First-principles data

[HSE06] Mn2FeB2 (P4/mbm, #127) (remark: doubtful: it includes the strain energy of another functional's geometry): ΔHf = 0.06 eV/atom
[r²SCAN] CaMgAuIn, (110)-oriented slab, slab thickness of about 12 Å, indexed in the ordered cell, In atoms nearest the surface replaced with Zn: electron work function = 3.78 eV
[r²SCAN] Mg5Zn (P4/mmm), (110) surface, 8.9 Å film: electron work function = 3.77 eV
[r²SCAN] Sc4Ag2InAl (R-3m), (10-10) surface, 4.2 Å film: density of states N(E) averaged over approximately EF ± 0.2 eV = 1.156 states/eV per atom
[PBEsol] MgAuCu2 (I4/mmm, #139): volume = 14.2 Å³ per atom
[PET-OMat-S (machine-learned potential)] PdAu3Cu2In3 (P-62m, #189), neutral copper self-interstitial, 27-atom supercell, referenced to the pure elements: E_f = 0.39 eV
[PBEsol] ordered In0.6Ga0.4N (Imm2, #44), neutral nitrogen vacancy (site 1 of 3), simulation box of 30 atoms: calculated widest band gap in the vicinity of the Fermi level = 1.155 eV, calculated electronic gap between occupied and empty levels = 0.000 eV
[HSE06] Mg3Ir2PdIn3, (10-10)-oriented slab, slab thickness of about 13 Å, surface indexed in the ordered cell: electron work function = 4.13 eV
[PBEsol+DMFT] K2PdO2 (Cmc2_1, #36): maximum dynamically screened moment of a d shell in the paramagnetic state = 0.000 μB, largest instantaneous d-electron local moment = 0.828 μB
[HISS+SOC] YTaN2O (Pmc2_1, #26), (0 1 0)-oriented surface, slab thickness = 12.2 Å (remark: doubtful: it includes the strain energy of another functional's geometry): specific surface energy = 0.98 J m⁻²
[LDA] K2SrThSe4 (P2/m), neutral O interstitial, 32-atom cell, from the pure elements (remark: doubtful: it includes the strain energy of another functional's geometry): E_f = -1.95 eV
[r²SCAN] FePtCu2 (I-4m2, #119): ΔHf = -0.13 eV/atom
[HSE06] InAl2N3 (Pmn2_1, #31): ρ_calc = 4.912 g/cm^3, mean nearest-neighbor separation = 1.922 Å, a-axis length = 3.213 Å, b-axis lattice constant = 9.831 Å, c lattice constant = 4.512 Å, mean separation ⟨d⟩ between aluminum and its 4 closest neighbors = 1.912 Å
[HSE06] Au5Ag2Cu (I4/mmm, #139), (1 0 0)-oriented surface, slab thickness = 10.0 Å (remark: doubtful: it includes the strain energy of another functional's geometry): specific surface energy = 0.98 J m⁻²
[PBEsol] Mn2Al3Si2 (Cm, #8), neutral aluminum self-interstitial, simulation box of 35 atoms: density of states N(E) averaged over approximately EF ± 0.4 eV = 0.444 states/eV per atom, total magnetic moment per cell = 0.000 μB, highest spin magnetic moment among all atomic sites = 0.000 μB
[HSE06] Pd2InSb (P2_1/c, #14), (0 1 0)-oriented surface, slab thickness = 9.4 Å (remark: doubtful): density of states N(E) averaged over approximately EF ± 0.2 eV = 0.402 states/eV per atom